Computed values

Calculations on a (110)-oriented surface of In6P2As3Sb (P2/m) (10.3-Å-thick slab) with PET-MAD-S 1.6 (machine-learned potential) yield a surface energy of 0.51 J/m².
With HSE, we obtain for a (10-10)-oriented surface of Sc3RuCo2Sn3 (P-62m) (6.4-Å-thick slab) (remark: doubtful: it includes the strain energy of another functional's geometry) a surface energy of 1.52 J/m².
With PBEsol+SOC, we obtain for a (110)-oriented surface of L10 FeNi (P4/mmm) (7.0-Å-thick slab) a surface energy of 2.76 J/m².
Calculations on a (010)-oriented surface of Hf2NiGe2 (C2/m) (5.9-Å-thick slab) with LDA (remark: doubtful: it includes the strain energy of another functional's geometry) yield a surface energy of 2.55 J/m².
With GGA-PBEsol, we obtain for a (001)-oriented surface of Hf2CrN3 (I4/mmm) (19.7-Å-thick slab) a surface energy of 1.07 J/m².
Calculations on a (110)-oriented surface of MoIr (P4/mmm) (7.7-Å-thick slab) with GGA-PBEsol yield a surface energy of 3.54 J/m².
Calculations on the (101) surface of U3Si (I4/mcm) (9.7 Å film) with HSE (remark: doubtful: it includes the strain energy of another functional's geometry) yield a surface energy of 1.80 J/m².
Calculations on the (100) surface of Al2BP2As (I-4m2) (3.6 Å film) with mBEEF (remark: doubtful: it includes the strain energy of another functional's geometry) yield a surface energy of 0.58 J/m².
Calculations on a (001)-oriented surface of CaIrIn4 (Pmma) (7.4-Å-thick slab) with r²SCAN yield a surface energy of 0.95 J/m².
Calculations on a (100)-oriented surface of InAl2NP2 (I-4m2) (5.6-Å-thick slab) with HISS (remark: doubtful: it includes the strain energy of another functional's geometry) yield a surface energy of 0.99 J/m².
Calculations on a (10-10)-oriented surface of Hf2TlC MAX phase (11.5-Å-thick slab) with PET-OMAD-S (machine-learned potential) yield a surface energy of 2.15 J/m².
Calculations on a (10-10)-oriented surface of MgYPd (P-62m) (19.2-Å-thick slab) with GGA-PBEsol yield a surface energy of 1.25 J/m².
Calculations on the (001) surface of Sr2IrN2 (I4/mmm) (12.4 Å film) with GGA-PBEsol yield a surface energy of 0.74 J/m².
Calculations on a (100)-oriented surface of ZrNi2Al5 (I4/mmm) (8.0-Å-thick slab) with GGA-PBEsol yield a surface energy of 1.95 J/m².
Calculations on a (100)-oriented surface of MgZn2SSe2 (I-4m2) (7.9-Å-thick slab) with r²SCAN-L (remark: doubtful: it includes the strain energy of another functional's geometry) yield a surface energy of 0.45 J/m².
Calculations on a (311)-oriented surface of fluorite CaF2 (16.3-Å-thick slab) with GGA-PBEsol yield a surface energy of 0.99 J/m². As measured, CaF2 (Fm-3m) has a surface energy of 0.45 J/m² (experimental).
With r²SCAN, we obtain for the (0001) surface of V2WMo2 (R-3m) (13.3 Å film) a surface energy of 3.27 J/m².
Calculations on a (110)-oriented surface of Li2CdTl (F-43m) (7.1-Å-thick slab) with GGA-PBEsol yield a surface energy of 0.72 J/m².
Calculations on a (100)-oriented surface of Cs2MgBr4 (I4/mmm) (8.0-Å-thick slab) with r²SCAN+SOC (remark: doubtful: it includes the strain energy of another functional's geometry) yield a surface energy of 0.19 J/m².
With PET-OMat-S (machine-learned potential), we obtain for a (100)-oriented surface of Pd2AuGa2 (P4/mbm) (10.7-Å-thick slab) a surface energy of 1.02 J/m².
Calculations on a (001)-oriented surface of TaAl (I4_1/amd) (10.7-Å-thick slab) with GGA-PBEsol yield a surface energy of 2.03 J/m².
Calculations on a (101)-oriented surface of Ta3Mo2Fe (P4/mmm) (9.0-Å-thick slab) with HSE (remark: doubtful: it includes the strain energy of another functional's geometry) yield a surface energy of 3.10 J/m².
Calculations on a (110)-oriented surface of Ca2AgN (Cmcm) (10.4-Å-thick slab) with LDA (remark: doubtful: it includes the strain energy of another functional's geometry) yield a surface energy of 1.10 J/m².
With r²SCAN, we obtain for a (100)-oriented surface of SrNi2Ga2 (P4/nmm) (8.4-Å-thick slab) a surface energy of 1.08 J/m².